Calculated properties

We ran a learned potential on amorphous Mg₀.₅Si₀.₅O₀.₇₈₂N₀.₄₇₉ and found that its density ρ is 2.831 g/cm3, its number density n is 84.87 atoms/nm³ and its ⟨CN_cation⟩ is 4.403.

When amorphous As10In6Te76Se8 is calculated with r2SCAN+rVV10 (remark: a learned potential made the glass), the density ρ is 5.637 g/cm3, the E is 20.6 GPa, the mean coordination number ⟨r⟩ is 2.47, the average bond distance is 2.773 Å and the formation energy is 0.0372 eV atom⁻¹.

When amorphous Ge₂₄Se₇₆ is calculated with DFT-r2SCAN (remark: a learned potential made the glass), the total dielectric constant (electronic + ionic) is 7.47.

When amorphous Si₂₂Ag₂₀Te₅₈ is calculated with r2SCAN with HSE06's shift (remark: a learned potential made the glass; this method failed a lab check: Tauc gap, between like materials), the computed Tauc gap is 0.644 eV.

We ran r2SCAN+rVV10 on amorphous Y80Si20 oxynitride with 12% N (remark: a learned potential made the glass) and found that its density ρ is 4.746 g/cm3, its E is 111 GPa, its ⟨CN_cation⟩ is 5.76, its average bond distance is 2.220 Å and its formation energy is -3.41 eV atom⁻¹.

We ran r2SCAN with HSE06's shift on amorphous Si₈₁N₁₄O₅ (mass density 2.511 g cm⁻³) (remark: a learned potential made the glass; this method failed a lab check: refractive index) and found that its n at 633 nm is 3.895.

When amorphous Ge₄₈Se₄₆S₆ is calculated with r2SCAN with HSE06's shift (remark: a learned potential made the glass; this method failed a lab check: Tauc gap, between like materials), the computed Tauc gap is 0.888 eV.

We ran DFT-r2SCAN on amorphous Ge₃₂As₁₄Te₃₀Se₂₄ (remark: a learned potential made the glass) and found that its total dielectric constant (electronic + ionic) is 16.4.